First-principles data

Within r²SCAN, Ba3Bi2PuO9 (No. 164) is found to have an E_f of -2.42 eV atom⁻¹.

Tl4USe5 (I4/m) was studied in r2SCAN+rVV10, where its E_f equals -0.72 eV atom⁻¹.

Within r²SCAN, YNiIO6 (No. 149) is found to have an E_f of -1.60 eV atom⁻¹.

Within r²SCAN, GdPd2O4 (No. 88) is found to have an E_f of -1.76 eV atom⁻¹.

Within r²SCAN, RhPt2Sn4 (C2/m) is found to have an E_f of -0.47 eV atom⁻¹.

Ag2Pt3Se8 (No. 12) was studied in r²SCAN, where its E_f equals -0.26 eV atom⁻¹.

Within r2SCAN+rVV10, Tl2MgCl3F (No. 71) is found to have an E_f of -1.97 eV atom⁻¹.

Y2PSe (No. 59) was studied in r²SCAN, where its E_f equals -2.04 eV atom⁻¹.

Within r²SCAN, Sr2Pd4In3Sn (No. 115) is found to have an E_f of -0.69 eV atom⁻¹.

Within r2SCAN+U, Na2YPuO4 (No. 10) is found to have an E_f of -2.94 eV atom⁻¹.

Within r²SCAN, LiSrSi2 (No. 62) is found to have an E_f of -0.47 eV atom⁻¹.

Within r²SCAN, Mg2MoIr5B2 (No. 127) is found to have an E_f of -0.45 eV atom⁻¹.

Gd2Co3Si5 (No. 72) was studied in r²SCAN, where its E_f equals -0.68 eV atom⁻¹.

CoNiPt2 (No. 123) was studied in r²SCAN, where its E_f equals -0.14 eV atom⁻¹.

La2NiRh3Ga4 (No. 115) was studied in r²SCAN, where its E_f equals -0.78 eV atom⁻¹.

Within r²SCAN, MnNiCu2 (No. 123) is found to have an E_f of -0.09 eV atom⁻¹.

Sn6SbSe3S2 (No. 12) was studied in r2SCAN+rVV10, where its E_f equals -0.33 eV atom⁻¹.

Pd3Sn2S2 (I213) was studied in r²SCAN, where its E_f equals -0.44 eV atom⁻¹.

CsY5Te8 (No. 12) was studied in r2SCAN+rVV10, where its E_f equals -1.68 eV atom⁻¹.

Within r²SCAN, TiVAs (No. 62) is found to have an E_f of -0.88 eV atom⁻¹.

Within r2SCAN+rVV10, Ni2AsSe3 (No. 164) is found to have an E_f of -0.27 eV atom⁻¹.

Within r²SCAN, Ru2RhAl3 (No. 123) is found to have an E_f of -0.89 eV atom⁻¹.

CaCu2 (P6/mmm) was studied in r²SCAN, where its E_f equals -0.07 eV atom⁻¹.

Within r²SCAN, SrScIn (No. 194) is found to have an E_f of -0.30 eV atom⁻¹.

Within r²SCAN, ZrMoP (Pnma) is found to have an E_f of -0.99 eV atom⁻¹.

Ti6PdZn (No. 200) was studied in r²SCAN, where its E_f equals -0.23 eV atom⁻¹.

Within r²SCAN, CoAuSn2 (P-3m1) is found to have an E_f of -0.03 eV atom⁻¹.

Within r²SCAN, V5As (No. 65) is found to have an E_f of -0.28 eV atom⁻¹.

K2BiUO6 (No. 83) was studied in r²SCAN, where its E_f equals -2.33 eV atom⁻¹.

Ho3CuGeS7 (P63) was studied in r²SCAN, where its E_f equals -1.67 eV atom⁻¹.

Tm2Ni2Sn (No. 127) was studied in r²SCAN, where its E_f equals -0.63 eV atom⁻¹.

Within r²SCAN, HfCu2Ga3 (No. 65) is found to have an E_f of -0.24 eV atom⁻¹.